tetragonal GeO$_2$, -1% biaxial strain in the (100) plane
functional: PBE
cell parameter along the c axis: 2.879 Å
density: 5.989 g/cm3
mean nearest-neighbor separation: 1.891 Å
shortest O–neighbor distance in the first coordination shell: 1.891 Å
d$_{max}$ from O to its first coordination shell: 1.950 Å
ε$_⊥$ (normal to the (100) plane): 1.144 %
measured: unstrained GeO2 (argutite (tetragonal), P42/mnm): a = 4.395, c = 2.852 Å; unstrained GeO2 (rutile, P42/mnm): density = 6.2777 g/cm³ (298 K, X-ray density)

HfSi$_2$N$_4$ (Cc), at 6 GPa
functional: GFN1-xTB (tight binding)
V/N: 11 Å³/atom

InBN$_2$ (Cm)
functional: PBEsol
computed lowest direct band-gap energy E$_{dir}$: 0.872 eV

Hf$_2$VN$_3$ (hafnium vanadium nitride) (I4/mmm)
functional: PBE
remark: doubtful
V/N: 11 Å³/atom

Ag$_6$AlSb (silver aluminum antimonide) (Pmm2), -1% uniaxial strain along [010]
functional: PBE
V/N: 19 Å³/atom

CaZrNi$_6$Si$_4$ (calcium zirconium nickel silicide) (P6/mmm)
functional: MACE-MPA-0 (machine-learned potential)
C$_{44}$: 83.99 GPa

KLaTi$_2$O$_6$ (potassium lanthanum titanium oxide) (Pmm2)
functional: PBE
formation energy per atom: -3.1 eV/atom

Co$_5$CuSn$_2$ intermetallic (Pmm2)
functional: PBEsol
total magnetic moment per atom: 0.6 μB per atom